* amorphous InGaZnO4, Ga atom (neighbours O at 1.84, 1.90, 1.96, 2.00 and 2.07 Å; nearest metal Zn at 2.94 Å; 2.48 Å from the defect) at interstitial H (charge +1; as a hydroxyl; nearest metals Ga at 2.5 Å, Zn at 2.6 Å, Zn at 2.7 Å, In at 2.7 Å and Zn at 3.1 Å): LAK on r2SCAN geometries (remark: such values missed their lab check; a learned potential made the glass) C_Q(⁷¹Ga) -12.4 MHz, EFG asymmetry parameter η 0.59
* amorphous Ga2O3, Ga atom (bonded to 4 O; 3.52 Å from the defect) at interstitial H (charge +1; as a hydroxyl; nearest metals Ga at 2.4 Å, Ga at 2.5 Å, Ga at 2.6 Å, Ga at 2.6 Å and Ga at 2.7 Å): DFT (r2SCAN) (remark: such values missed their lab check; a learned potential made the glass) C_Q(⁷¹Ga) -14.3 MHz, EFG asymmetry parameter η 0.06